## (001)-oriented SnF4 surface, top Sn atom (originally bonded to 6 F) carrying 1 tfac (the surface has 1 F fewer; tfac = trifluoroacetylacetonate), 1.65 nm² cell
r2SCAN+rVV10 results
Bader charge of the Sn atom: 2.80 e
total Bader charge of the ligands: -0.52 e
outward shift of the Sn atom: 0.25 angstrom
length of the shortest bond between Sn and a surface atom: 2.10 angstrom
residual coordination number of the Sn atom to the surface: 4